Relaxed structures from a DFT study of Ta on Ga's site in Ga2O3 (C2/m)

They can include metastable forms and reference structures, such as a clean host or a free molecule. Learned potentials proposed many of the starting structures, and made any amorphous part.

A periodic cell (Ga67O102Ta, charge +1, net moment 1 μB), relaxed in HSE06:
170
Lattice="-3.3507 -4.5598 -11.2842 -1.3888 -12.1593 5.641 -10.8679 6.0797 -5.6454" pbc="T T T"
Ga -13.517 1.518 -15.265
O -13.058 -4.562 -13.492
O -13.07 -1.518 -13.493
O -13.049 1.528 -13.491
Ga -10.175 -3.05 -12.95
Ga -10.183 -0.022 -12.955
O -9.184 -4.567 -12.658
O -9.187 -1.533 -12.661
Ga -13.405 -6.08 -12.334
Ga -13.392 -3.043 -12.337
Ga -13.391 0.005 -12.336
O -11.516 -3.041 -11.652
O -11.517 -0.002 -11.65
O -11.51 -6.085 -11.646
O -5.385 -4.565 -11.646
O -13.568 -7.602 -10.925
O -7.433 -6.082 -10.936
O -13.565 -4.564 -10.927
O -7.439 -3.049 -10.924
O -13.569 -1.519 -10.93
Ga -11.683 -10.65 -10.252
Ga -11.679 -7.599 -10.255
Ga -11.684 -4.549 -10.25
Ga -5.545 -6.08 -10.246
Ga -5.55 -3.05 -10.236
Ga -11.685 -1.516 -10.24
Ga -11.685 1.519 -10.234
O -9.759 -7.6 -9.873
O -3.639 -6.082 -9.908
O -9.776 -4.544 -9.921
O -9.775 -1.514 -9.918
O -9.772 1.519 -9.921
Ga -8.784 -9.144 -9.673
Ga -8.783 -6.057 -9.674
Ga -8.782 -3.027 -9.63
Ga -8.787 0 -9.622
O -12.025 -12.166 -9.089
O -12.019 -9.12 -9.096
O -5.91 -7.601 -9.082
O -12.021 -6.08 -9.095
O -5.898 -4.569 -9.078
O -12.03 -3.035 -9.086
O -5.896 -1.531 -9.078
O -12.027 0.004 -9.082
O -12.008 3.046 -9.082
O -8.326 -12.201 -7.856
O -8.355 -9.208 -7.871
O -8.356 -5.991 -7.871
O -8.326 -2.999 -7.854
O -8.322 0.018 -7.851
Ga -5.436 -13.681 -7.304
Ga -5.435 -10.646 -7.306
Ga -11.631 -9.165 -7.324
Ga -5.365 -7.599 -7.337
Ga -11.632 -6.035 -7.323
Ga -5.438 -4.555 -7.305
Ga -11.58 -3.019 -7.311
Ga -5.443 -1.521 -7.304
Ga -11.568 0.01 -7.308
Ga -11.562 3.046 -7.304
O -4.448 -12.162 -7.014
O -10.594 -10.65 -7.027
O -4.439 -9.131 -7.01
O -10.629 -7.6 -7.028
O -4.437 -6.067 -7.012
O -10.598 -4.549 -7.025
O -4.452 -3.038 -7.013
O -10.582 -1.509 -7.018
O -10.575 1.527 -7.019
O -10.57 4.564 -7.025
Ga -8.664 -13.716 -6.691
Ga -8.68 -10.734 -6.676
Ta -8.682 -7.6 -6.709
Ga -8.685 -4.465 -6.675
Ga -2.548 -3.037 -6.684
Ga -8.671 -1.484 -6.689
Ga -8.666 1.53 -6.687
O -6.763 -7.599 -6.055
O -6.776 -13.687 -6.003
O -6.774 -10.643 -6.001
O -12.913 -9.117 -6
O -12.915 -6.079 -6
O -6.777 -4.557 -6.001
O -6.781 -1.514 -6.004
O -6.78 1.521 -6.002
O -8.83 -12.183 -5.279
O -8.835 -9.192 -5.289
O -8.838 -6.007 -5.289
O -2.698 -4.555 -5.281
O -8.835 -3.016 -5.278
O -2.701 -1.519 -5.278
O -8.833 0.008 -5.282
O -8.827 3.043 -5.287
Ga -6.932 -12.185 -4.593
Ga -6.918 -9.172 -4.563
Ga -13.071 -7.596 -4.592
Ga -6.92 -6.032 -4.566
Ga -6.938 -3.018 -4.597
Ga -6.944 0.005 -4.594
Ga -6.941 3.034 -4.6
O -5.028 -15.204 -4.267
O -5.026 -12.165 -4.266
O -5.023 -9.127 -4.275
O -11.134 -7.594 -4.304
O -5.025 -6.081 -4.279
O -11.162 -4.547 -4.278
O -5.031 -3.041 -4.269
O -11.165 -1.511 -4.272
O -5.034 -0.004 -4.272
O -11.16 1.525 -4.268
Ga -4.038 -13.686 -3.977
Ga -4.031 -10.649 -3.979
Ga -10.182 -9.128 -3.967
Ga -4.034 -7.603 -3.985
Ga -10.183 -6.06 -3.965
Ga -4.037 -4.558 -3.986
Ga -10.179 -3.027 -3.976
Ga -4.044 -1.52 -3.984
Ga -10.172 0.004 -3.981
Ga -10.162 3.04 -3.987
O -7.281 -7.601 -3.481
O -7.285 -10.663 -3.429
O -7.286 -4.539 -3.431
O -7.286 -1.515 -3.438
O -7.289 1.52 -3.438
O -3.575 -13.68 -2.202
O -3.577 -10.646 -2.203
O -9.702 -9.112 -2.209
O -3.584 -7.604 -2.211
O -9.701 -6.073 -2.206
O -3.582 -4.564 -2.213
O -9.71 -3.038 -2.206
O -3.576 -1.527 -2.213
O -3.576 1.502 -2.212
Ga -6.827 -10.645 -1.651
Ga -6.834 -7.6 -1.684
Ga -6.823 -4.554 -1.657
Ga -6.825 -1.522 -1.667
O -5.84 -12.164 -1.372
O -5.842 -9.118 -1.397
O -5.841 -6.082 -1.397
O -11.963 -4.559 -1.378
O -5.835 -3.038 -1.359
Ga -3.925 -6.086 -1.06
Ga -3.917 -3.044 -1.064
Ga -3.92 -0.011 -1.057
Ga -3.938 -12.162 -1.042
Ga -3.929 -9.121 -1.05
Ga -10.053 -7.594 -1.046
Ga -10.055 -4.553 -1.045
O -2.045 -9.115 -0.362
O -8.165 -7.599 -0.378
O -2.041 -6.076 -0.364
O -8.16 -4.555 -0.361
O -2.036 -3.04 -0.363
O -4.087 -4.562 0.344
O -4.094 -10.639 0.359
O -4.094 -7.598 0.355
O -10.217 -6.08 0.357
Ga -2.208 -7.596 1.046
Ga -2.198 -4.564 1.036
Ga -2.211 -10.629 1.052
O -6.421 -9.13 1.36
O -6.423 -6.097 1.356
Ga -5.434 -10.647 1.658
Ga -5.432 -7.616 1.652
O -2.529 -12.157 2.204
O -2.548 -9.114 2.206
O -2.551 -6.073 2.206
Ga -2.084 -12.156 3.982

A periodic cell (Ga67O102Ta, charge +2), relaxed in HSE06:
170
Lattice="-3.3507 -4.5598 -11.2842 -1.3888 -12.1593 5.641 -10.8679 6.0797 -5.6454" pbc="T T T"
Ga -13.523 1.519 -15.264
O -13.054 -4.562 -13.489
O -13.069 -1.517 -13.491
O -13.047 1.531 -13.494
Ga -10.166 -3.045 -12.945
Ga -10.162 -0.011 -12.949
O -9.172 -1.525 -12.656
O -9.183 -4.567 -12.648
Ga -13.411 -6.074 -12.332
Ga -13.382 -3.042 -12.336
Ga -13.377 0.009 -12.338
O -11.5 0.008 -11.652
O -11.511 -6.083 -11.639
O -5.39 -4.568 -11.647
O -11.506 -3.04 -11.645
O -13.579 -7.599 -10.92
O -7.431 -6.089 -10.95
O -13.562 -4.565 -10.924
O -7.437 -3.047 -10.93
O -13.554 -1.518 -10.93
Ga -11.701 -7.597 -10.257
Ga -5.543 -6.085 -10.253
Ga -11.687 -10.649 -10.25
Ga -11.686 -4.549 -10.247
Ga -5.559 -3.058 -10.234
Ga -11.675 -1.518 -10.236
Ga -11.683 1.518 -10.233
O -9.776 -7.6 -9.884
O -3.642 -6.082 -9.905
O -9.771 -4.542 -9.9
O -9.764 -1.512 -9.913
O -9.76 1.527 -9.932
Ga -8.802 -9.138 -9.738
Ga -8.803 -6.062 -9.738
Ga -8.771 -3.023 -9.632
Ga -8.787 0.006 -9.612
O -12.012 -12.156 -9.079
O -12.01 -9.118 -9.09
O -5.912 -7.603 -9.083
O -12.014 -6.08 -9.087
O -5.922 -4.581 -9.078
O -12.015 -3.04 -9.078
O -5.91 -1.539 -9.074
O -12.012 0.002 -9.081
O -12.011 3.04 -9.081
O -8.317 -12.184 -7.859
O -8.369 -9.097 -7.891
O -8.37 -6.1 -7.89
O -8.32 -3.015 -7.851
O -8.312 0.02 -7.847
Ga -5.334 -7.599 -7.351
Ga -5.44 -13.676 -7.305
Ga -5.439 -10.638 -7.312
Ga -11.633 -9.162 -7.319
Ga -11.636 -6.038 -7.316
Ga -5.445 -4.564 -7.31
Ga -11.562 -3.028 -7.304
Ga -5.45 -1.528 -7.3
Ga -11.558 0.006 -7.305
Ga -11.557 3.044 -7.304
O -4.46 -12.153 -7.008
O -10.556 -10.628 -7.025
O -4.432 -9.134 -7.006
O -10.604 -7.599 -7.021
O -4.43 -6.063 -7.008
O -10.564 -4.57 -7.022
O -4.466 -3.049 -7.008
O -10.569 -1.515 -7.013
O -10.567 1.526 -7.02
O -10.569 4.565 -7.025
Ga -8.655 -13.721 -6.7
Ga -8.675 -10.751 -6.667
Ta -8.665 -7.599 -6.732
Ga -8.685 -4.448 -6.661
Ga -2.553 -3.039 -6.689
Ga -8.665 -1.479 -6.689
Ga -8.662 1.533 -6.679
O -6.766 -7.596 -6.085
O -6.783 -13.674 -6.003
O -6.816 -10.589 -6.025
O -12.912 -9.115 -6.003
O -12.917 -6.083 -6.002
O -6.82 -4.608 -6.023
O -6.789 -1.53 -5.998
O -6.78 1.523 -5.998
O -8.828 -12.157 -5.273
O -8.848 -9.057 -5.278
O -8.853 -6.136 -5.279
O -2.691 -4.556 -5.285
O -8.837 -3.04 -5.267
O -2.709 -1.524 -5.283
O -8.83 0.006 -5.278
O -8.823 3.048 -5.281
Ga -6.944 -12.193 -4.576
Ga -13.092 -7.597 -4.587
Ga -6.9 -6.041 -4.55
Ga -6.947 -3.012 -4.581
Ga -6.948 0.012 -4.587
Ga -6.937 3.04 -4.591
Ga -6.898 -9.165 -4.546
O -5.042 -15.207 -4.267
O -5.041 -12.159 -4.275
O -5.013 -9.127 -4.286
O -11.164 -7.593 -4.299
O -5.015 -6.084 -4.287
O -11.158 -4.552 -4.288
O -5.043 -3.052 -4.277
O -11.165 -1.509 -4.268
O -5.04 -0.005 -4.275
O -11.158 1.525 -4.266
Ga -4.058 -13.685 -3.979
Ga -4.029 -10.653 -3.981
Ga -4.02 -7.605 -3.989
Ga -4.029 -4.559 -3.994
Ga -10.188 -3.027 -3.964
Ga -4.057 -1.526 -3.994
Ga -10.17 0.005 -3.976
Ga -10.16 3.041 -3.985
Ga -10.208 -9.111 -3.944
Ga -10.213 -6.071 -3.943
O -7.25 -7.601 -3.475
O -7.294 -10.656 -3.436
O -7.296 -4.548 -3.439
O -7.293 -1.512 -3.432
O -7.284 1.526 -3.431
O -3.588 -13.682 -2.207
O -3.577 -10.652 -2.208
O -9.695 -9.106 -2.202
O -3.58 -7.609 -2.215
O -9.699 -6.074 -2.2
O -3.577 -4.568 -2.223
O -9.715 -3.036 -2.198
O -3.579 -1.529 -2.226
O -3.573 1.502 -2.22
Ga -6.832 -10.646 -1.651
Ga -6.824 -7.6 -1.669
Ga -6.831 -4.554 -1.661
Ga -6.83 -1.519 -1.664
O -5.849 -12.168 -1.379
O -5.839 -9.123 -1.4
O -5.839 -6.076 -1.391
O -11.968 -4.556 -1.379
O -5.838 -3.04 -1.362
Ga -3.923 -9.127 -1.056
Ga -3.916 -6.091 -1.072
Ga -3.911 -3.047 -1.084
Ga -3.915 -0.012 -1.073
Ga -3.945 -12.164 -1.047
Ga -10.053 -7.592 -1.033
Ga -10.063 -4.553 -1.039
O -2.035 -9.125 -0.365
O -8.161 -7.594 -0.369
O -2.035 -6.078 -0.366
O -8.163 -4.555 -0.357
O -2.035 -3.042 -0.367
O -4.088 -7.6 0.347
O -4.081 -4.56 0.332
O -4.094 -10.643 0.353
O -10.219 -6.076 0.362
Ga -2.206 -7.594 1.044
Ga -2.191 -4.563 1.03
Ga -2.215 -10.629 1.051
O -6.416 -9.128 1.362
O -6.419 -6.098 1.374
Ga -5.434 -10.65 1.65
Ga -5.42 -7.619 1.645
O -2.536 -12.153 2.204
O -2.547 -9.111 2.204
O -2.567 -6.066 2.204
Ga -2.086 -12.156 3.982
